DFT results

SiH(C2H4)⁻ + H dissociation channel of electron attachment to an isolated SiH2(C2H4) molecule; B2GP-PLYP-D3(BJ)//ωB97X-D3(BJ) (remark: not checked against measurements); thermochemical threshold energy at 0 K: 2.22 eV
gas-phase dissociative ionization e⁻ + Htfac → CH3C(O)CHCCF3⁺ (as loosely held pieces) + OH + 2 e⁻, parent molecule: trifluoroacetylacetone (enol); PBE0-D3(BJ)//ωB97X-D3(BJ); thermochemical threshold energy at 0 K: 13.06 eV
gas-phase dissociative electron attachment e⁻ + AsCl2(NEtMe) → AsCl2⁻ + NEtMe; ωB97M-V//ωB97X-D3(BJ) (remark: not checked against measurements; a ground state's spin is unsure); thermochemical threshold energy at 0 K: 0.76 eV
the gas-phase ion-pair formation e⁻ + ZrF(NMe2) → ZrF⁺ + NMe2⁻ + e⁻; B2GP-PLYP-D3(BJ)//ωB97X-D3(BJ) (remark: not checked against measurements; a ground state's spin is unsure); thermochemical threshold energy at 0 K: 10.15 eV